{"formula": "zincblende BN", "case": "As_N center", "xc": "DD-RSH-CAM", "(+/2+) charge transition level above the VBM [eV]": 0.51, "(+/2+) charge transition level below the CBM [eV]": 6.03, "(0/+) charge transition level above the VBM [eV]": 1.22, "(0/+) charge transition level below the CBM [eV]": 5.33}
{"formula": "monoclinic hafnium zirconium oxide HfZrO4", "sg": "Pc, no. 7", "case": "Ta_Hf center, ordered alloy, lowest-energy configuration for each charge state", "xc": "HSE06", "remark": "not checked against measurements", "(-/0) charge transition level above the VBM [eV]": 5.10, "pressure dependence of the (0/-1) level above EV, d(ET − EV)/dP [meV/GPa]": 17, "linear pressure coefficient of E_CBM − ε(0/-1) [meV/GPa]": -6}
{"formula": "Al-atom interstitial in amorphous SiCN:H film material with hydrogen concentration of 21 at.%", "case": "ensemble mean over amorphous models, lowest-energy site in each", "xc": "HSE06 on r2SCAN geometries", "remark": "not checked against measurements; the glass is a bond-switching model; the guest binds to a flaw of the glass in some cells; an electronic state is unsure", "(0/+) charge transition level above the VBM [eV]": 1.60}
{"formula": "Ti_Mo in free-standing monolayer 2H-MoSe2", "xc": "r2SCAN+rVV10 + SOC", "remark": "such values missed their lab check", "(2-/-) charge transition level above the VBM [eV]": 1.36, "(2-/-) charge transition level below the CBM [eV]": 0.10, "(-1/-2) transition level referenced to vacuum [eV]": -4.12}
{"formula": "4H-SiC", "sg": "P63mc, no. 186", "case": "F_C center, at the 2b Wyckoff position with 4 Si nearest neighbours, average distance 1.88 Å", "xc": "r2SCAN with HSE06 band edges", "remark": "the host's gap may be too narrow", "(0/+) charge transition level above the VBM [eV]": 2.75, "(0/+) charge transition level below the CBM [eV]": 0.39}
{"formula": "Ni_W in free-standing monolayer 2H-WS2", "xc": "HSE06", "remark": "such values missed their lab check", "(2-/-) charge transition level above the VBM [eV]": 2.57, "(2-/-) charge transition level below the CBM [eV]": -0.21, "(-1/-2) transition level referenced to vacuum [eV]": -3.54}
{"formula": "neighbouring pair of S vacancies in one S sublayer of free-standing monolayer 1T-SnS2", "xc": "HSE06", "remark": "such values missed their lab check", "(+/2+) charge transition level above the VBM [eV]": 1.27, "(+/2+) charge transition level below the CBM [eV]": 1.25, "(+2/+1) transition level referenced to vacuum [eV]": -6.17, "(2-/-) charge transition level above the VBM [eV]": 2.84, "(2-/-) charge transition level below the CBM [eV]": -0.32, "(-1/-2) transition level referenced to vacuum [eV]": -4.60}
{"formula": "ordinary-density a-SiO2 from a bond-switching model, with one extra Al atom", "case": "ensemble mean over amorphous models, lowest-energy site in each", "xc": "PBEsol on r2SCAN geometries", "remark": "not checked against measurements; the glass is a bond-switching model", "(+/3+) charge transition level above the VBM [eV]": 1.40, "(0/+) charge transition level above the VBM [eV]": 3.75}
{"formula": "monoclinic scandium aluminum nitride ScAl7N8", "sg": "Cm, no. 8", "case": "Sb_Sc center, atomically ordered alloy", "xc": "DD-RSH-CAM", "remark": "a charge may not be stable", "(-/0) charge transition level above the VBM [eV]": 5.41, "(-/0) charge transition level below the CBM [eV]": 0.61, "(2-/-) charge transition level above the VBM [eV]": 5.59, "(2-/-) charge transition level below the CBM [eV]": 0.43}
{"formula": "free-standing GaTe monolayer with an Te adatom", "xc": "HSE06", "remark": "such values missed their lab check", "(-/0) charge transition level above the VBM [eV]": 2.33, "(-/0) charge transition level below the CBM [eV]": -0.16, "(0/-1) transition level referenced to vacuum [eV]": -3.40, "(2-/-) charge transition level above the VBM [eV]": 2.66, "(2-/-) charge transition level below the CBM [eV]": -0.49, "(-1/-2) transition level referenced to vacuum [eV]": -3.07}
{"formula": "aluminum nitride AlN", "case": "Ta_i center", "xc": "DD-RSH-CAM", "remark": "a lower state may be missing; spin-orbit coupling matters here, and is left out; less sure for a partly filled d or f shell; this method missed its lab check", "(-/0) charge transition level above the VBM [eV]": 5.49, "(-/0) charge transition level below the CBM [eV]": 0.91}
{"formula": "free-standing GaS monolayer with an Sn adatom", "xc": "HSE06", "remark": "such values missed their lab check", "(-/0) charge transition level above the VBM [eV]": 2.85, "(-/0) charge transition level below the CBM [eV]": 0.39, "(0/-1) transition level referenced to vacuum [eV]": -3.92}
{"formula": "tetragonal GeSi3", "sg": "P-4m2, no. 115", "case": "Ru_i center, atomically ordered alloy", "xc": "r2SCAN with HSE06 band edges", "remark": "a lower state may be missing; less sure for a partly filled d or f shell; this method missed its lab check", "(0/+) charge transition level above the VBM [eV]": 0.22, "(0/+) charge transition level below the CBM [eV]": 0.71}
{"formula": "monoclinic HfO2", "case": "Ca_Hf center, M_tot = 1 μ_B at q = -1, M_tot = 0 μ_B at q = -2", "xc": "DD-r2SCAN", "remark": "one charge is never the lowest (negative U)", "(2-/-) charge transition level above the VBM [eV]": 1.41, "(2-/-) charge transition level below the CBM [eV]": 5.17}
{"formula": "an extra Bi atom in fluorosilicate glass (SiOF) with 7% F", "case": "mean over cells' lowest sites", "xc": "PBEsol on r2SCAN geometries", "remark": "not checked against measurements; the glass is a bond-switching model; inside a band", "(2+/3+) charge transition level above the VBM [eV]": -0.05}
{"formula": "monoclinic indium aluminum nitride InAl7N8", "sg": "Cm, no. 8", "case": "As_Al center, ordered alloy, Wyckoff position 2a, coordinated by 4 N at an average distance of 1.91 Å", "xc": "G0W0 from r2SCAN + r2SCAN relaxation energies", "remark": "a charge may not be stable; the host's gap may be too narrow; not converged with the cell's size; not checked against measurements", "(-/0) charge transition level above the VBM [eV]": 4.51, "(2-/-) charge transition level above the VBM [eV]": 4.55}
{"formula": "YAG (Al5Y3O12)", "sg": "Ia-3d, no. 230", "case": "P_O center", "xc": "HSE06", "remark": "an unsure finite-size correction; the host's gap may be too narrow; not checked against measurements", "(3+/5+) charge transition level above the VBM [eV]": 2.50, "(3+/5+) charge transition level below the CBM [eV]": 3.79}
{"formula": "beta-Si3N4", "sg": "P63/m", "case": "P on Si's site next to interstitial H, net spin 0 μB at charge 0 and 1 μB at charge -1", "xc": "HSE06", "remark": "it has rearranged away from the named sites; one charge is never the lowest (negative U)", "(-/0) charge transition level above the VBM [eV]": 4.49, "(-/0) charge transition level below the CBM [eV]": 1.27}
{"formula": "alpha-Ga2O3", "sg": "R-3c", "case": "interstitial Cu", "xc": "G0W0 from r2SCAN + r2SCAN relaxation energies", "remark": "a lower state may be missing; less sure for a partly filled d or f shell; the host's gap may be too narrow; not converged with the cell's size; not checked against measurements", "(+/2+) charge transition level above the VBM [eV]": 3.21}
{"formula": "Ru-atom interstitial in amorphous SiCN:H film material with hydrogen concentration of 39 at.%", "case": "ensemble mean over amorphous models, lowest-energy site in each", "xc": "r2SCAN+rVV10 on r2SCAN geometries", "remark": "not checked against measurements; the glass is a bond-switching model; charge or spin leaves the guest in some cells; an electronic state is unsure; inside a band", "(2+/3+) charge transition level above the VBM [eV]": -1.15}
{"formula": "hexagonal La2O3", "sg": "P-3m1, no. 164", "case": "Al_La-O_i associate, minimum-energy configuration at every charge state", "xc": "HSE06", "remark": "the pair may not be bound; not checked against measurements", "(2-/0) charge transition level above the VBM [eV]": 2.00, "pressure dependence of the (0/-2) level above EV, d(ET − EV)/dP [meV/GPa]": 28, "linear pressure coefficient of E_CBM − ε(0/-2) [meV/GPa]": -23}
{"formula": "vacancy of P in free-standing monolayer phosphorene", "xc": "rev-vdW-DF2", "remark": "depends on the cell's size; such values missed their lab check", "(0/+) charge transition level above the VBM [eV]": -0.32, "(0/+) charge transition level below the CBM [eV]": 1.11, "(+1/0) transition level referenced to vacuum [eV]": -5.48}
{"formula": "α-quartz SiO2", "case": "Zr_Si center", "xc": "r2SCAN with HSE06 band edges", "remark": "less sure for a partly filled d or f shell; the carriers may be the host's own; the host's gap may be too narrow", "(2-/0) charge transition level above the VBM [eV]": 7.16, "(2-/0) charge transition level below the CBM [eV]": 0.63}
{"formula": "aluminum antimonide AlSb", "case": "Zr_Al center", "xc": "r2SCAN+rVV10 with HSE06 band edges", "remark": "spin-orbit coupling matters here, and is left out; less sure for a partly filled d or f shell; this method missed its lab check", "(0/+) charge transition level above the VBM [eV]": 0.94, "(0/+) charge transition level below the CBM [eV]": 0.81, "(-/0) charge transition level above the VBM [eV]": 1.30, "(-/0) charge transition level below the CBM [eV]": 0.45}
{"formula": "a vacancy of S beside a vacancy of S across the layer in free-standing monolayer SnS (puckered)", "xc": "HSE06", "remark": "an unsure charge correction; such values missed their lab check", "(+/2+) charge transition level above the VBM [eV]": 0.61, "(+/2+) charge transition level below the CBM [eV]": 1.62, "(+2/+1) transition level referenced to vacuum [eV]": -4.60, "(2-/-) charge transition level above the VBM [eV]": 1.78, "(2-/-) charge transition level below the CBM [eV]": 0.45, "(-1/-2) transition level referenced to vacuum [eV]": -3.43}
{"formula": "Si", "case": "Os_i center, M_tot = 1 μ_B at q = +1, M_tot = 2 μ_B at q = 0", "observed": "Si (Fd-3m): defect level above the valence band = 0.3 eV (for Os, donor, interstitial (uncertain)), defect level above the valence band = 0.3 eV (for Os, donor, probably interstitial)", "xc": "DD-r2SCAN", "(0/+) charge transition level above the VBM [eV]": 0.29, "(0/+) charge transition level below the CBM [eV]": 0.85}
{"formula": "indium phosphide InP", "case": "Si_P center, M_tot = 1 μ_B at q = 0, M_tot = 0 μ_B at q = -1", "observed": "InP (F-43m): defect level above the valence band = 0.031 eV (for Si, acceptor, approximate, deduced from luminescence)", "xc": "HISS", "remark": "this method missed its lab check", "(-/0) charge transition level above the VBM [eV]": 0.29, "(-/0) charge transition level below the CBM [eV]": 1.44}
{"formula": "wurtzite CdSe", "sg": "P63mc, no. 186", "case": "Na_i center", "xc": "r2SCAN+rVV10 with HSE06 band edges + a hydrogenic model with r2SCAN's band mass", "remark": "a lower state may be missing; spin-orbit coupling matters here, and is left out", "(0/+) charge transition level above the VBM [eV]": 1.57, "(0/+) charge transition level below the CBM [eV]": 0.02}
{"formula": "cadmium telluride CdTe", "case": "Pt_Cd center", "xc": "DD-RSH-CAM", "remark": "spin-orbit coupling matters here, and is left out; less sure for a partly filled d or f shell", "(0/+) charge transition level above the VBM [eV]": 0.23, "(0/+) charge transition level below the CBM [eV]": 1.74, "(-/0) charge transition level above the VBM [eV]": 1.16, "(-/0) charge transition level below the CBM [eV]": 0.81}
{"formula": "H adatom defect on a suspended 1T-PtS2 monolayer", "xc": "rev-vdW-DF2", "remark": "such values missed their lab check", "(0/+) charge transition level above the VBM [eV]": 0.83, "(0/+) charge transition level below the CBM [eV]": 0.93, "(+1/0) transition level referenced to vacuum [eV]": -5.73, "(-/0) charge transition level above the VBM [eV]": 1.55, "(-/0) charge transition level below the CBM [eV]": 0.21, "(0/-1) transition level referenced to vacuum [eV]": -5.01}
{"formula": "YAl3N4", "sg": "Cm", "case": "C on N's site, an ordered alloy, on the 2a site with 2 Al + 2 Y neighbours at a mean 1.99 Å", "xc": "G0W0 from r2SCAN + r2SCAN relaxation energies", "remark": "an unsure finite-size correction; the host's gap may be too narrow; not converged with the cell's size; not checked against measurements", "(2+/3+) charge transition level above the VBM [eV]": 1.23}
{"formula": "zinc oxide ZnO", "case": "N_O center, M_tot = 1 μ_B at q = 0, M_tot = 0 μ_B at q = -1", "observed": "ZnO (P63mc): defect level above the valence band = 180 meV (for N, acceptor, photoluminescence); ZnO (wurtzite, P63mc): defect level above the valence band = 209 meV, or 0.209 eV (for N, acceptor, bulk ZnO, DAP photoluminescence)", "xc": "HSE06", "remark": "this level is far from its measurements", "(-/0) charge transition level above the VBM [eV]": 1.40, "(-/0) charge transition level below the CBM [eV]": 1.14}